First-principles data

PET-MAD-S 1.6 (machine-learned potential) predicts that barium magnesium fluoride (Ba2MgF6) (space group P-3m1) has a formation energy of -3.94 eV/atom.

PET-OMat-S (machine-learned potential) gives VSeTe (space group P-3m1) (remark: doubtful: it includes the strain energy of another functional's geometry) a formation energy of -0.48 eV/atom.

GGA-PBE gives calcium nitride fluoride (space group P-3m1) a formation energy of -1.97 eV/atom.

SevenNet-0 (machine-learned potential) predicts that PbSiO4 (space group C2221) has a formation energy of -1.68 eV/atom.